DFT results

Calculations on Sc2Co in I4/mcm, #140 with DFT-r2SCAN yield an incompressibility of 75 GPa.
With DFT-r2SCAN, we obtain for TiV2N in P4/nmm a calculated energy band gap of 0.00 eV.
With r2SCAN+rVV10, we obtain for Ba2ZnP2 in Ibam, #72 a magnetic moment of 0.00 μB/atom.
With DFT-r2SCAN, we obtain for Mn2Al5 in P63/mmc, #194 a heat of formation of -0.23 eV per atom.
With DFT-r2SCAN, we obtain for a (010)-oriented surface of Ti4Sn in P21/m, #11 a surface energy σ of 1.70 J/m².
With DFT-r2SCAN, we obtain for NaFeAlH6 in P312 an average volume per atom of 8.9 Å³ per atom.
With DFT-r2SCAN, we obtain for a (101)-oriented surface of Y3Cu2 in P4/mbm, #127 a surface energy σ of 1.14 J/m².
With DFT-r2SCAN, we obtain for CoTi4S8 in C2/m, #12 a calculated density of 3.67 g/cm³, an energy above the convex hull of competing phases of -5 meV per atom, a crystal binding energy relative to isolated atoms of 5.05 eV per atom and an electronic DOS g(EF) of 0.30 per eV per atom.